Simulation summary

ScTaO₄(010)/CuInSe₂(101) stack by r2SCAN+rVV10 with HSE06 band edges → valence band offset ΔEv (positive if lower in CuInSe₂) -2.74 eV, conduction band offset ΔEc (positive if lower in CuInSe₂) 2.31 eV
MgO(100)/BAs(100) stack by r2SCAN+rVV10 with HSE06 band edges → valence band offset ΔEv (positive if lower in BAs) -3.98 eV, conduction band offset ΔEc (positive if lower in BAs) 0.963 eV
Si₃Ge(110) [diamond structure (100)]/As₂Te₃(001) stack by r2SCAN+rVV10 with HSE06 band edges → valence band offset ΔEv (positive if lower in As₂Te₃) -0.227 eV, conduction band offset ΔEc (positive if lower in As₂Te₃) -0.0668 eV
RbAu(110)/Bi₁₂GeO₂₀(110) stack by r2SCAN+rVV10 with HSE06 band edges → valence band offset ΔEv (positive if lower in Bi₁₂GeO₂₀) 1.95 eV, conduction band offset ΔEc (positive if lower in Bi₁₂GeO₂₀) -1.24 eV
R-3m RbLaS2(10-14) on Fd-3m Si(110) by r2SCAN+rVV10 with HSE06 band edges → valence band offset ΔEv (positive if lower in Si) -2.04 eV, conduction band offset ΔEc (positive if lower in Si) 0.275 eV
P63mc BeO(10-10) on Fm-3m CaSe(100) by r2SCAN+rVV10 with HSE06 band edges → valence band offset ΔEv (positive if lower in CaSe) -2.97 eV, conduction band offset ΔEc (positive if lower in CaSe) 3.77 eV
Li₃N(101̄0)/BaWO₄(112) stack by r2SCAN+rVV10 with HSE06 band edges → valence band offset ΔEv (positive if lower in BaWO₄) 4.22 eV, conduction band offset ΔEc (positive if lower in BaWO₄) 0.00896 eV
I-4 ZnGa2Se4(100) on P4/mbm RbAlF4(001) by r2SCAN+rVV10 with HSE06 band edges → valence band offset ΔEv (positive if lower in RbAlF₄) 0.831 eV, conduction band offset ΔEc (positive if lower in RbAlF₄) -6.40 eV
BiFeO₃(112̄0)/AlAs(110) stack by r2SCAN+rVV10 with HSE06 band edges → valence band offset ΔEv (positive if lower in AlAs) -1.67 eV, conduction band offset ΔEc (positive if lower in AlAs) -0.270 eV
orthorhombic perovskite BaTiO₃(010)/FeAs₂(101) stack by r2SCAN+rVV10 with HSE06 band edges → valence band offset ΔEv (positive if lower in FeAs₂) -2.78 eV, conduction band offset ΔEc (positive if lower in FeAs₂) -0.592 eV
orthorhombic perovskite BaTiO₃(100)/TiNiSn(110) stack, coincidence cell 2 by r2SCAN+rVV10 with HSE06 band edges → valence band offset ΔEv (positive if lower in TiNiSn) -2.95 eV, conduction band offset ΔEc (positive if lower in TiNiSn) -0.0338 eV
BaMg₂P₂(101̄1)/hexagonal CdS(101̄0) stack by r2SCAN+rVV10 with HSE06 band edges → valence band offset ΔEv (positive if lower in CdS) 0.898 eV, conduction band offset ΔEc (positive if lower in CdS) 0.463 eV